{"compound": "Ag4AuSn", "space_group": "C2, #5", "system": "-1.2% strain applied along the [001] axis", "method": "PET-MAD-S 1.6 (machine-learned potential)", "energy relative to the unstrained cell [meV/atom]": 0.725, "uniaxial stress, positive in tension [GPa]": -1.025}
{"compound": "In4AsPSb2", "space_group": "I-4", "system": "+2% uniaxial strain along [001], other dimensions held", "method": "MACE-MPA-0+D3(BJ) (machine-learned potential)", "energy relative to the unstrained cell [meV/atom]": 2.390, "uniaxial stress, positive in tension [GPa]": 1.238}
{"compound": "ordered Hg0.5Zn0.5Se0.75Te0.25", "space_group": "Cm, #8", "system": "(001) in-plane biaxial strain of -2.4%", "method": "PET-MAD-S 1.6 (machine-learned potential)", "energy relative to the unstrained cell [meV/atom]": 6.790, "mean in-plane stress, positive in tension [GPa]": -1.651}
{"compound": "GaNbO4", "space_group": "C2/m, #12", "system": "(001) in-plane biaxial strain of -1.5%", "method": "PET-MAD-S 1.6 (machine-learned potential)", "energy relative to the unstrained cell [meV/atom]": 6.166, "mean in-plane stress, positive in tension [GPa]": -5.399}